DFT results

1. O atom in an interstitial position near the boundary between monoclinic HfO2(001) and amorphous SiO2, 6.3 Å into the monoclinic HfO2 from interface 1, bonded to 3 Hf + 1 O at charge +2, bonded to 3 Hf at charge -2: HISS (remark: one site in one model; the defect moves or rebonds away from this site; its depth differs with its charge; the same calculation in HSE06 missed its lab check) transition level above valence band of monoclinic HfO2 (0/-2) 2.84 eV